Σ57 (871)[-111] symmetric tilt grain boundary in fcc Al
functional: DFT (PBEsol)
remark: the same calculation in r2SCAN missed its lab check; may depend on the cell's size
E<sub>GB</sub>: 0.388 J/m^2

gas-phase reaction CFBrI<sub>2</sub>⁻ → CFBrI⁻ + I
functional: ωB97M-V//ωB97X-D3(BJ)
remark: not checked against measurements
ΔE of dissociation at 0 K: 1.14 eV

model SiOCH: methylated a-SiO<sub>2</sub>, 2.8 Si-CH<sub>3</sub> nm⁻², 1.4 OH nm⁻², reaction O-H* + Si(OH)(OtBu)3 → O-Si(OH)(OtBu)2* + tBuOH (Si(OH)(OtBu)3 = tris(tert-butoxy)(hydroxy)silane), supercell area 1.45 nm², p<sub>gas</sub> = 10 Pa
functional: transition-state theory on ωB97M-V//r2SCAN+rVV10
remark: r2SCAN+rVV10 missed its lab check on sticking probabilities; one patch of a glass that a learned potential made; the slab may have a lower form
common logarithm of the net per-site reaction rate in s⁻¹ at 150 °C, competition from other reactions ignored: -5.2
common logarithm of the net per-site reaction rate in s⁻¹ at 250 °C, competition from other reactions ignored: -5.0
common logarithm of the net per-site reaction rate in s⁻¹ at 350 °C, competition from other reactions ignored: -4.9
common logarithm of the net per-site reaction rate in s⁻¹ at 450 °C, competition from other reactions ignored: -4.8

gas-phase dissociative ionization e⁻ + GeCl2(PMe3) → GeCl2 + PMe3⁺ + 2 e⁻
functional: B2GP-PLYP-D3(BJ)//ωB97X-D3(BJ)
remark: not checked against measurements
E<sub>th</sub> (thermochemical, 0 K): 8.90 eV

aqueous cleavage of the Si-Si bond of SiH(OSiH3)2-SiH3 (a cluster model of silicon's native oxide) by water, +3 explicit H2O, pure H2O, associative
functional: ωB97M-V/C-PCM//B3LYP-D4
remark: this method missed its lab check; the change with temperature is unreliable
log₁₀(k<sub>TST</sub>/s⁻¹) per bond (pure H₂O, 80 °C): -5.1
log₁₀(k<sub>TST</sub>/s⁻¹) per bond (pure H₂O, 160 °C): -3.5

bare W(110), reaction Mo(CO)6 → Mo(CO)5* + CO* at a full inhibitor layer of aniline (bound by aniline → C6H6N* + ½ H2; 2.0 per nm²), less one molecule per cell,, 1.48 nm² cell, gas at 10 Pa
functional: transition-state theory on rev-vdW-DF2//r2SCAN+rVV10
remark: not checked against measurements; from a constrained structure, not a true saddle; other bonds change too; with estimated vibrations
common logarithm of the net per-site reaction rate in s⁻¹ at 150 °C, competition from other reactions ignored: 4.2
common logarithm of the net per-site reaction rate in s⁻¹ at 250 °C, competition from other reactions ignored: 4.2
common logarithm of the net per-site reaction rate in s⁻¹ at 350 °C, competition from other reactions ignored: 4.1

Al(CH<sub>3</sub>CH(CH<sub>2</sub>)CH<sub>3</sub>)2* + ScCl<sub>3</sub>* → Al(CH<sub>3</sub>CH(CH<sub>2</sub>)CH<sub>3</sub>)2Cl* + ScCl<sub>2</sub>* on the Al/Sc-terminated Al<sub>3</sub>Sc(111) surface
functional: harmonic transition-state theory on optB88-vdW//rev-vdW-DF2
remark: the same calculation in rev-vdW-DF2 missed its lab check on barriers
base-10 logarithm of the per-site forward rate constant in s⁻¹ at 200 °C and unit coverages: 1.5
base-10 logarithm of the per-site forward rate constant in s⁻¹ at 300 °C and unit coverages: 3.5
base-10 logarithm of the per-site forward rate constant in s⁻¹ at 400 °C and unit coverages: 4.9
base-10 logarithm of the per-site reverse rate constant in s⁻¹ at 300 °C and unit coverages: 10.3

amorphous In2O3, In atom (bonded to 5 O; 3.33 Å from the defect) at interstitial H (charge -1; as H on metal; nearest metals In at 1.8 Å, In at 1.9 Å, In at 3.2 Å, In at 3.3 Å and In at 3.4 Å)
functional: r2SCAN meta-GGA
remark: not checked against measurements; a learned potential made the glass; usually not the lowest form at this charge; includes a lasting rearrangement of the glass; without the cell's charged background, about 0.2 eV higher per unit of positive charge; with the core hole its sign may differ
initial-state ΔBE(In 1s) vs. the In mean in the defect-free film: -0.05 eV
initial-state chemical shift of the In 1s XPS binding energy from the same atom's defect-free value: 0.15 eV

H_i in a-In-Ga-Zn-O (In:Ga:Zn = 5:1:6), q = -1, O–H group with O–Zn = 2.08, 2.13, 2.16 Å and H···O = 1.87 Å to the next O
functional: r2SCAN meta-GGA
remark: a learned potential made the glass; this method's wavenumbers just missed their lab check
harmonic ν(O-H): 3469 cm-1
bond length d(O-H): 0.978 Å
Q<sub>B</sub>(H): 0.58 e

gas-phase reaction HfCp(NMe2)3 → HfCp(NMe2)2 + NMe2
functional: PBE0-D3(BJ)
Hf-L bond length in the reactant (L = leaving ligand, bound through N): 2.047 Å
total WMBO to the leaving ligand: 0.93
relaxed bond stiffness (inverse compliance) of the bond being cleaved: 283 N/m
net Bader charge on the leaving group in the reactant: -0.61 e
ΔE<sub>elec</sub> for dissociation into unrelaxed fragments: 391 kJ mol⁻¹

TiSi<sub>2</sub> (space group Fddd), anti-site disordering, S<sub>LRO</sub> = 0.51, versus 1 for the ordered crystal and 0 for random site occupancy
functional: DFT (PBEsol)
remark: the lattice partly rebuilt itself on relaxing; a cell changed shape, which a film might not allow; not fully relaxed
mass per unit volume: 3.95 g/cm³
relative volume difference from the pristine crystal with the same number of sites (uncertain by 0.5 percentage points or more): 5.8 %

GaP (space group F-43m), in tension along [111], other stresses relaxed
functional: r2SCAN meta-GGA
E<sub>strain</sub> at tensile strain ε = 15%: 189.5 meV per atom
E<sub>strain</sub> at tensile strain ε = 17.5%: 239.3 meV per atom

gaseous Cr(CO)5(PEt3)
functional: ωB97M-V//PBE0-D3(BJ)
multiplicity (2S + 1) of the ground state: 1

amorphous In-Ga oxide (In:Ga = 1:2), O atom (neighbours Ga at 1.88 Å (which has 4 O), Ga at 1.89 Å (4 O), In at 2.27 Å (5 O); 2.92 Å from the defect) at an O vacancy holding one H (charge +1; as H on metal; the missing O was bonded to 2 In and 1 Ga; nearest metals Ga at 1.9 Å, In at 2.2 Å, In at 2.4 Å, Ga at 3.0 Å and Ga at 3.4 Å)
functional: r2SCAN meta-GGA
remark: not checked against measurements; a learned potential made the glass; without the cell's charged background, about 0.2 eV higher per unit of positive charge; with the core hole its sign may differ
initial-state ΔBE(O 1s) vs. the O mean in the defect-free film: 0.58 eV
initial-state chemical shift of the O 1s XPS binding energy from the same atom's defect-free value: 0.68 eV

Ca<sub>2</sub>Pd<sub>3</sub>Ge (space group R-3m), r2SCAN-relaxed structure
functional: r2SCAN + Boltzmann transport with a constant mean free path
remark: this method missed its lab check; a component's sign depends on the scattering that is assumed; the bands' parts of the mean Hall coefficient nearly cancel, so unequal scattering could change even its sign
ordinary R<sub>H</sub> (B ∥ a, B → 0, 295 K): -3.82 ×10⁻¹⁰ m³/C
295 K low-field ordinary Hall coefficient (B along c, electrons negative, holes positive): 0.713 ×10⁻¹⁰ m³/C
ordinary ⟨R<sub>H</sub>⟩ (295 K, B → 0, orientation average): -2.31 ×10⁻¹⁰ m³/C

ZrO<sub>2</sub> in the tetragonal P42/nmc phase with 6.25% barium and 6.25% molybdenum substitution on the cation sublattice, no applied stress, one SQS realization with cell contents Zr<sub>28</sub>Ba<sub>2</sub>Mo<sub>2</sub>O<sub>64</sub>
functional: r2SCAN+rVV10
remark: not checked against measurements; the tetragonal cell is distorted, and is tetragonal only on average
bulk modulus K (VRH): 178 GPa
Hill-averaged shear modulus: 44 GPa

P-doped wurtzite Al<sub>0.67</sub>Sc<sub>0.33</sub>N (8.33% anion substitution), zero stress, single Al<sub>32</sub>Sc<sub>16</sub>P<sub>4</sub>N<sub>44</sub> SQS, monodomain state
functional: r2SCAN meta-GGA
remark: not checked against measurements
e<sub>33</sub>: 1.79 C/m²
e<sub>31</sub>: -0.58 C/m²
e<sub>15</sub>: -0.21 C/m²
effective e<sub>31</sub> of a clamped film: -1.41 C/m²

the gas-phase oxidative addition CuCl + CH4 → CuH(CH3)Cl
functional: transition-state theory with Eckart tunneling on r2SCAN-D4//ωB97X-D3(BJ)
remark: the same calculation in ωB97M-V missed its lab check on rates; needs a change of spin, so may be far slower; may be far slower at low pressure; a path in another spin may be far faster
log10(k<sub>∞</sub>/cm³ molecule⁻¹ s⁻¹) at 100 °C on the triplet surface: -48.1
log10(k<sub>∞</sub>/cm³ molecule⁻¹ s⁻¹) at 200 °C on the triplet surface: -40.1
log10(k<sub>∞</sub>/cm³ molecule⁻¹ s⁻¹) at 300 °C on the triplet surface: -34.9
log10(k<sub>∞</sub>/cm³ molecule⁻¹ s⁻¹) at 400 °C on the triplet surface: -31.1

TiN (space group Fm-3m), W substituting for Ti at the unstable stacking fault for 1/2[1-10] slip on (110)
functional: r2SCAN meta-GGA
Bader charge on W at the site closest to the fault plane: 1.50 e
distance between tungsten and its closest atom, for W on the site nearest the fault plane: 2.002 Å
Bader charge of W far from the fault: 1.76 e
nearest-neighbor distance of W far from the fault: 2.147 Å
V<sub>rel</sub> (far from the fault): 1.0 Å^3

amorphous In-Zn mixed oxide with a molar In-to-Zn ratio of 5:1, O atom (bonded to 4 In; 3.49 Å from the defect) at interstitial H (charge -1; as H on metal; nearest metals Zn at 1.6 Å, In at 1.9 Å, In at 2.9 Å, Zn at 3.1 Å and In at 3.5 Å)
functional: LAK on r2SCAN geometries
remark: such values missed their lab check; a learned potential made the glass; usually not the lowest form at this charge
¹⁷O quadrupole coupling C_Q (eQV_zz/h): 1.31 MHz

initially bare Si0.5Ge0.5(100), with buckled dimers (p(2×2)), after adsorbing 1.6 Br per nm², A = 1.23 nm² per surface cell
functional: r2SCAN+rVV10
remark: one random arrangement of the alloy
⟨q<sub>Bader</sub>⟩, added Br, CN_Si = 1: -0.70 e
average Br–Si distance for added Br with 1 bonded Si neighbours: 2.253 Å

Ca<sub>5</sub>Pd<sub>2</sub> (space group C2/c), structure optimized with r2SCAN, axes chosen so that a > c > b
functional: r2SCAN + spin-orbit coupling
average carrier speed at the Fermi level: 4.11 ×10⁵ m/s

BH<sub>3</sub> on an initially clean TiO<sub>2</sub>(101) surface, anatase polymorph, coverage 0.86 × 10¹⁴ cm⁻², molecular state
functional: HSE06-D3//r2SCAN+rVV10
remark: not checked against measurements
E(adsorbate/surface) − E(surface) − ½E(B<sub>2</sub>H<sub>6</sub>): -0.57 eV

cubic KTaO<sub>3</sub>
functional: DFT-LDA
remark: the same calculation in r2SCAN+rVV10 missed its lab check; the soft mode is very sensitive to the pseudopotentials
static relative permittivity (at 0 K): 161.0